DFT-PBEsol predicts that adsorbed atomic Cu on the (100) surface of TiN in Fm-3m (unreconstructed, with the step along [010], on the vicinal (501) surface with terraces 10.5 Å wide, one Cu per 8.4 Å of step, with Cu in the terrace's middle, bonded to 1 Ti of the terrace) has a Δz above the unrelaxed top layer of the terrace of 2.44 angstrom and a shortest copper-titanium distance of 2.44 angstrom.